Computed values

Ta₄Cu₃ [No. 191]
functional: HSE06
remark: doubtful: it includes the strain energy of another functional's geometry
E_form: 0.1 eV per atom

CaAg₃Ge [No. 99]
functional: vdW-DF3-opt1
E_form: -0.2 eV per atom

TiCr5 [C2/m]
functional: MACE-MPA-0 (machine-learned potential)
E_form: 0.0 eV per atom

SrNbO₂ [No. 166]
functional: PBEsol
E_form: -2.1 eV per atom

CdZn₂S₃ [No. 186]
functional: r2SCAN
E_form: -0.9 eV per atom

In₅AlN₄As₂ [No. 156]
functional: PBEsol
E_form: 0.0 eV per atom

MgAu₆In [No. 187]
functional: r2SCAN+rVV10
E_form: -0.3 eV per atom

Sr₃NbSn₂O₉ [No. 164]
functional: PBEsol
E_form: -2.4 eV per atom

Ta₂Mn₃Si [No. 166]
functional: HSE06
remark: doubtful
E_form: 0.0 eV per atom

Ti₃Zn₂Ga [No. 123]
functional: SOGGA
E_form: -0.3 eV per atom

B₄N₂PAs [No. 156]
functional: HSE06
E_form: -0.1 eV per atom

Fe₂PdAl₃ [No. 164]
functional: PBEsol
E_form: -0.5 eV per atom

Cd₃Zn₂Se₂Te₃ [No. 160]
functional: LDA
remark: doubtful: it includes the strain energy of another functional's geometry
E_form: -0.4 eV per atom

MgPt₂Zn [No. 123]
functional: r2SCAN
E_form: -0.8 eV per atom

CaLa₂InN [No. 123]
functional: HSE06
E_form: -0.9 eV per atom

Cd₅PbSSe₅ [No. 146]
functional: LDA
remark: doubtful: it includes the strain energy of another functional's geometry
E_form: -0.5 eV per atom